DFT results

## ZrHfO$_4$ (#7), $\mathrm{F_{O}}$–$\mathrm{Ta_{Hf}}$ pair, polar orthorhombic phase, Hf and Zr in alternate (001) planes, charge -1, spin 1/2, on the O site with 2 Hf and 2 Zr at a mean 2.19 Å, about C1 symmetry, nucleus: Ta with 6 O at 1.99 to 2.42 Å and 1 Zr at 2.91 Å, part of the defect and with the most spin
HSE06 results
remark: transition-metal guests' couplings missed their lab check; this charge is never the stable one; the orbital term is left out, and may be large; the isotropic part lacks core polarization; in a test radical the isotropic part was over 25% off the all-electron value
tantalum-181 axial hyperfine constant (A∥ − a)/2: 46.4 MHz